Simulation summary

[r2SCAN+rVV10] rearranged form of fluorinated hexagonal La2O3(0001), with F, 1.20 nm² cell: highest occupied level of the slab's upper half (relative to vacuum) = -6.32 eV, lowest unoccupied level of the slab's upper half (relative to vacuum) = -1.07 eV
[DFT (LDA)] Pca2₁ Hf0.5Zr0.5O2 with 6.25% Ho on cation sites, compensated by vacancies on 1.56% of O sites, stress-free, one quasi-random Hf15Zr15Ho2O63 cell, uniform polarization reversal with oxygen crossing the cation planes, through Pbcm (remark: not checked against measurements): switching barrier = 145.9 meV per formula unit, energy of the reversed state relative to the start, with the dopants left in place = 3.1 meV per formula unit, spontaneous polarization (half the charge switched along c) = 66.3 μC/cm²
[DFT-HSE06] zinc-blende gallium arsenide (space group F-43m), O_As-Te_As associate, charge +1, spin 1/2, about C1 symmetry, nucleus: Ga with 4 As at 2.45 Å, 4.05 Å from the atom with the most spin, the higher in isotropic coupling's size of 2 such (remark: this charge is never the stable one): net spin on the atom (in its Voronoi cell) = 0.025 electrons, net s spin on the atom (in its PAW sphere) = 0.008 electrons, net p spin on the atom (in its PAW sphere) = 0.011 electrons, net d spin on the atom (in its PAW sphere) = 0.003 electrons
[r2SCAN+rVV10] short-circuited Ir(110)/HfO2(001)/Ir(110) capacitor with a monoclinic (P21/c) film, 8 cation planes thick, clamped to the polar phase's lattice, twofold axis a along the polar phase's long axis, fcc Ir strained to fit the film, abrupt single-domain model (remark: not checked against measurements): lower principal strain of the electrode to fit the film (positive if tensile) = -4.0 %, higher principal strain of the electrode to fit the film (positive if tensile) = -2.3 %